Simulation summary

compound	space group	system	functional	QTAIM (Bader) net atomic charge of Y at the saddle point [e]	local magnetic moment on Y in the transition state [μ_B]	relaxation volume at the saddle point [Å3]	closest Y-C contact in the saddle-point configuration [Å]
zirconium carbide ZrC	Fm-3m	Y diffusion by exchange with a vacancy, substituting for Zr, as a complex with a vacant Zr site	r²SCAN	1.67	0.08	11.3	2.34